First-principles data

MoGe (P2$_{1}$3, #198) was studied in DFT-r2SCAN, where its 4d-projected electron count per Mo site in the occupied bands equals 5.4, its barycentre of the filled part of the Mo 4d band referenced to the Fermi energy equals -2.63 eV, its 4s-projected electron count per Ge site in the occupied bands equals 1.3, its barycentre of the filled part of the Ge 4s band referenced to the Fermi energy equals -9.27 eV, its 4p-projected electron count per Ge site in the occupied bands equals 2.7 and its barycentre of the filled part of the Ge 4p band referenced to the Fermi energy equals -3.78 eV. Within r2SCAN+rVV10, TlBr$_{2}$ (I4$_{1}$/a, #88) is found to have a 6s-projected electron count per Tl site in the occupied bands of 1.6, a mean energy of the filled thallium 6s states measured from the valence band edge of -4.09 eV, a 6p-projected electron count per Tl site in the occupied bands of 1.1, a 4p-projected electron count per Br site in the occupied bands of 5.3 and a mean energy of the filled bromine 4p states measured from the valence band edge of -1.40 eV. Within DFT-r2SCAN, ZrCoZn$_{2}$ (Cmcm, #63) is found to have a 4d-projected electron count per Zr site in the occupied bands of 3.5, a barycentre of the filled part of the Zr 4d band referenced to the Fermi energy of -2.13 eV, a 3d-projected electron count per Co site in the occupied bands of 8.0, a barycentre of the filled part of the Co 3d band referenced to the Fermi energy of -1.73 eV, a 3d-projected electron count per Zn site in the occupied bands of 9.9 and a barycentre of the filled part of the Zn 3d band referenced to the Fermi energy of -7.35 eV. Ti6Ga2C (P-62m) was studied in DFT-r2SCAN, where its 2p-projected electron count per C site in the occupied bands equals 3.5 and its barycentre of the filled part of the C 2p band referenced to the Fermi energy equals -3.60 eV. NbPdGa$_{2}$ (P4/mmm, #123) was studied in DFT-r2SCAN, where its 4p-projected electron count per Ga site in the occupied bands equals 2.1 and its barycentre of the filled part of the Ga 4p band referenced to the Fermi energy equals -3.97 eV. Within DFT-r2SCAN, beta-MgAgSb (P4/nmm, #129) is found to have a 4d-projected electron count per Ag site in the occupied bands of 9.9, a barycentre of the filled part of the Ag 4d band referenced to the Fermi energy of -5.58 eV, a 5s-projected electron count per Sb site in the occupied bands of 1.8, a barycentre of the filled part of the Sb 5s band referenced to the Fermi energy of -9.79 eV, a 5p-projected electron count per Sb site in the occupied bands of 4.5 and a barycentre of the filled part of the Sb 5p band referenced to the Fermi energy of -3.06 eV. Ba$_{2}$Mg$_{2}$As$_{2}$O (C2/m, #12) was studied in DFT-r2SCAN, where its 2p-projected electron count per O site in the occupied bands equals 5.4 and its mean energy of the filled oxygen 2p states measured from the valence band edge equals -3.22 eV. Within r2SCAN+rVV10, C$_{12}$H$_{10}$Cl$_{2}$N$_{6}$S$_{2}$Zn (C2/c, #15) is found to have a 3d-projected electron count per Zn site in the occupied bands of 10, a mean energy of the filled zinc 3d states measured from the valence band edge of -5.65 eV, a 2p-projected electron count per C site in the occupied bands of 2.7, a mean energy of the filled carbon 2p states measured from the valence band edge of -5.18 eV, a 2p-projected electron count per N site in the occupied bands of 3.8 and a mean energy of the filled nitrogen 2p states measured from the valence band edge of -4.85 eV. Ca$_{3}$PtIn$_{5}$ (P$\bar{6}$2m, #189) was studied in DFT-r2SCAN, where its 5d-projected electron count per Pt site in the occupied bands equals 9.1, its barycentre of the filled part of the Pt 5d band referenced to the Fermi energy equals -3.15 eV, its 5s-projected electron count per In site in the occupied bands equals 1.3, its barycentre of the filled part of the In 5s band referenced to the Fermi energy equals -5.56 eV, its 5p-projected electron count per In site in the occupied bands equals 2.5 and its barycentre of the filled part of the In 5p band referenced to the Fermi energy equals -2.27 eV. Cr$_{3}$S$_{4}$ (P6$_{3}$/m, #176) was studied in DFT-r2SCAN, where its 3d-projected electron count per Cr site in the occupied bands equals 4.8, its barycentre of the filled part of the Cr 3d band referenced to the Fermi energy equals -3.11 eV, its 3p-projected electron count per S site in the occupied bands equals 4.7 and its barycentre of the filled part of the S 3p band referenced to the Fermi energy equals -4.42 eV. Y$_{2}$CuGe$_{3}$ (Fmmm, #69) was studied in DFT-r2SCAN, where its 4p-projected electron count per Ge site in the occupied bands equals 3.0 and its barycentre of the filled part of the Ge 4p band referenced to the Fermi energy equals -3.70 eV. Ga2Al4O9 (P-3c1) was studied in DFT-r2SCAN, where its 4s-projected electron count per Ga site in the occupied bands equals 0.5, its mean energy of the filled gallium 4s states measured from the valence band edge equals -5.69 eV, its 4p-projected electron count per Ga site in the occupied bands equals 0.8, its mean energy of the filled gallium 4p states measured from the valence band edge equals -3.66 eV, its 3p-projected electron count per Al site in the occupied bands equals 0.7 and its mean energy of the filled aluminum 3p states measured from the valence band edge equals -3.61 eV. In3Ga8Sn (R3m) was studied in DFT-r2SCAN, where its 5s-projected electron count per In site in the occupied bands equals 1.4, its barycentre of the filled part of the In 5s band referenced to the Fermi energy equals -4.00 eV, its 5p-projected electron count per In site in the occupied bands equals 1.5, its barycentre of the filled part of the In 5p band referenced to the Fermi energy equals -4.06 eV, its 4s-projected electron count per Ga site in the occupied bands equals 1.3 and its barycentre of the filled part of the Ga 4s band referenced to the Fermi energy equals -5.29 eV. Na$_{6}$CdBr$_{2}$Cl$_{6}$ (Fm$\bar{3}$m, #225) was studied in r2SCAN+rVV10, where its 4d-projected electron count per Cd site in the occupied bands equals 10, its mean energy of the filled cadmium 4d states measured from the valence band edge equals -6.14 eV, its 4p-projected electron count per Br site in the occupied bands equals 5.7, its mean energy of the filled bromine 4p states measured from the valence band edge equals -0.79 eV, its 3p-projected electron count per Cl site in the occupied bands equals 5.7 and its mean energy of the filled chlorine 3p states measured from the valence band edge equals -1.04 eV. C$_{28}$H$_{24}$N$_{2}$S$_{2}$ (P$\bar{1}$, #2) was studied in r2SCAN+rVV10, where its 3p-projected electron count per S site in the occupied bands equals 3.9 and its mean energy of the filled sulfur 3p states measured from the valence band edge equals -2.90 eV. Within DFT-r2SCAN, YMnCoB$_{2}$ (I$\bar{4}$m2, #119) is found to have a 2p-projected electron count per B site in the occupied bands of 2.6 and a barycentre of the filled part of the B 2p band referenced to the Fermi energy of -3.02 eV.